Compound & Space group & Case & Theory & Result \\
\hline
SrZn2 & P63/mmc & (11-20) surface, 8.7 Å film & r2SCAN+D3(BJ) & workfunction 3.22 eV \\
NiBa$_{4}$ & Fdd2 & neutral Ni vacancy defect, calculated in a cell of 30 atoms & vdW-DF2 & density of electronic states g(E) within roughly 0.4 eV on either side of the Fermi level 1.123 states/eV per atom \\
Na2ThF6 & P321 & S substituting for F (3-fold site), 1 in 18 & rMS-RPBEl & total magnetic moment per cell 1 μB; maximum spin magnetic moment on a single atom 0.519 μB \\
WHfN & P3m1 & - & DFT (r2SCAN) & unit-cell parameter a 3.123 angstrom; cell parameter along the c axis 4.825 angstrom \\
Cs$_{2}$TaCl$_{4}$I$_{2}$ & I4/mmm, No. 139 & - & optB88-vdW & atomic volume 34.0 Å^3/atom \\
cubic Mg$_{2}$Ge & - & (111) face, 11.0 Å thin film & DFT (LDA) & electron affinity 2.83 eV \\
Ga$_{2}$Zn$_{3}$MgAu$_{2}$Ca$_{2}$ & C2 & - & DFT (PBEsol) & ΔH$_{f}$ -0.45 eV per atom \\
TiZr$_{3}$HfN$_{5}$ & I4mm & F dopant on a N site (next to 4 Hf and 2 Zr), sublattice concentration 1/25 & DFT (r2SCAN) & substitutional energy 0.87 eV \\